Simulation summary

According to DFT-LDA, FeIr₃ [Pm3̄m] (remark: doubtful) has an average band velocity magnitude at E_F of 5.612 10⁵ m/s and a maximum local spin moment of 0.000 Bohr magnetons.

According to PET-OMat-S+D3(BJ) (machine-learned potential), Al₂PAs [Pmn2₁] has an elastic Debye temperature θ_D of 442.3 K.

At the EAM (force field) level, NiAg3 [Pmm2] shows a lowest zone-centre optic mode frequency (negative when imaginary) of 76.59 cm⁻¹.

At the DFT (PBE) level, RuCuAl [F-43m] (+3% biaxial strain in the (111) plane, other dimensions held) shows a nearest-neighbor distance averaged over all atoms of 2.497 Å, a shortest Ru–neighbor distance in the first coordination shell of 2.497 Å and a largest Ru–ligand distance in the first coordination shell of 2.512 Å.

At the r2SCANh level, Sb₂Se₃ [C2/m] (remark: doubtful: the step to a band edge, which was taken from another method's bands, may not hold here) shows a calculated bandgap of 0.66 eV. In the lab, Sb2Se3 (orthorhombic, Pnma) shows a band gap of 1.2 eV.

At the GW (G0W0@PBE) level, WMoS₃Se [P3m1] (-1.5% biaxial strain in the (0001) plane) shows a calculated bandgap of 1.26 eV.

At the DFT (PBEsol) level, galena (PbS) [Fm3̄m] shows an isotropic aggregate V_P of 3.664 km/s, a transverse elastic wave velocity in the polycrystal of 2.060 km/s and an elastic Debye temperature θ_D of 231.6 K. In the lab, it shows a longitudinal speed of sound of 3460 m/s (NaCl type), a transverse speed of sound of 1900 m/s, or 1.9 km/s (300 K, ultrasonic pulse-echo) and a Debye temperature of 225 K (cubic NaCl, calorimetric, 3-D Debye fit to heat capacity, 50 K to room temperature).

At the DFT (PBEsol) level, InGa₂TiSb₄ [Pmm2] (on the lattice of InGa2AlSb4) (remark: doubtful) shows a mean density of states in a window of roughly ±0.2 eV centred on E_F of 0.544 states/eV per atom.

According to HSE06@PBE, KTlAl₂F₈ [Cmmm] (+1% biaxial strain in the (001) plane) has a calculated E_g (direct) of 7.240 eV.

According to DFT (PBE), ZrSiO₄ [P4̄m2] (remark: doubtful: it includes the strain energy of another functional's geometry) has a formation energy from the elements of -2.53 eV atom⁻¹. Experimentally, ZrSiO4 (zircon, I41/amd) has a formation enthalpy of -2033.4 kJ/mol.

According to SevenNet-l3i5 (machine-learned potential), Nb₂As₃ [C2/m] has a lowest zone-centre optic mode frequency (negative when imaginary) of 72.55 cm⁻¹.

According to SevenNet-0+D3(BJ) (machine-learned potential), GaAlN₂ [P3m1] (P3m1 order with 38% unlike pairs) has a V/N of 10.9 Å³ per atom.

At the GFN1-xTB (tight binding) level, a sheet of WS2 shows a lowest zone-centre optic mode frequency (negative when imaginary) of 308.4 cm⁻¹.

According to SevenNet-0 (machine-learned potential), NbSiC₂ [P3m1] has a G_H of 63.90 GPa, a Hill Young's modulus E_H of 173.8 GPa, a stiffness matrix element C11 of 312.5 GPa, a stiffness matrix element C12 of 150.8 GPa, a stiffness matrix element C13 of 164.9 GPa and a stiffness matrix element C33 of 280.9 GPa.

According to DFT (PBE), Ag₃Bi₂SbS₆ [P3̄m1] (remark: doubtful: the gap is so narrow that the bands may be inverted) has an average electron effective mass of 0.23 m_0.

At the DFT (PBEsol) level, GeSi₂ [P3m1] (-1% uniaxial strain along [0001]) shows a direction-averaged hole mass m_h (harmonic mean) of 0.186 m_0, an E_strain of 1.134 meV/atom and a uniaxial stress (tension positive) of -1.702 GPa.

According to DFT (PBEsol), tetragonal HfO₂ (-3% biaxial strain in the (001) plane) (remark: doubtful) has a static ε_r of 33.0. As measured, unstrained HfO2 (phase not stated) has a static permittivity of 25 (bulk value).

At the PET-MAD-S 1.6 (machine-learned potential) level, Pb₃Ru₂S₇ [C2/m] (at 1 GPa) shows a V/N of 21.9 Å³ per atom.

According to r2SCAN meta-GGA, NbSSe [R3m] (+0.8% biaxial strain in the (0001) plane) has a calculated bandgap of 0.00 eV.

At the r2SCAN meta-GGA level, enargite-type Cu₃PSe₄ (-0.5% biaxial strain in the (100) plane) shows an E_strain of 0.552 meV/atom and a mean in-plane stress (negative in compression) of -0.678 GPa.

At the DFT (PBE) level, LaYO₃ [P3̄m1] (+1.12% shear strain between [11-20] and [1-100]) shows a nearest-neighbor distance averaged over all atoms of 2.363 Å, a shortest La–neighbor distance in the first coordination shell of 2.320 Å and a largest La–ligand distance in the first coordination shell of 2.725 Å.

According to DFT (PBE), Pt₃Cu [P6̄m2] (on the lattice of Co3Cu) has a mean density of states in a window of roughly ±0.2 eV centred on E_F of 0.703 states/eV per atom and an average band velocity magnitude at E_F of 6.178 10⁵ m/s.

At the DFT (PBE) level, HfNbIr2O8 [C2/m] (+2% uniaxial strain along [001]) shows a calculated bandgap of 0.00 eV.

According to DFT (PBE), Cs₂TlBiBr₆ [I4/mmm] has a unit-cell edge length a of 8.551 Å, a c-axis length of 12.10 Å, a crystallographic density D_x of 4.349 g/cm³ and a nearest-neighbor distance averaged over all atoms of 3.186 Å.